Calculated properties

With PET-MAD-S 1.6+D3(BJ) (machine-learned potential), we obtain for K2RbSc3S6 (space group Cm) a lowest q = 0 optical phonon frequency ν_opt (minus sign if imaginary) of 94.07 cm^-1.
Calculations on Be4Se3O (space group P-43m) with SevenNet-0 (machine-learned potential) yield a mean atomic volume of 14.3 Å³ per atom.